When a neutral Tc vacancy in CaTcF6 [Fm-3m] (32-atom cell, from the pure elements) is calculated with DFT (PBEsol), the defect formation energy is 11.11 eV.
When vanadium on the Mo site in Mo2 Se8 Ta1 W1 [Imm2, no. 44] (1-in-4 replacement) is calculated with rVV10, the substitution energy is 0.06 eV.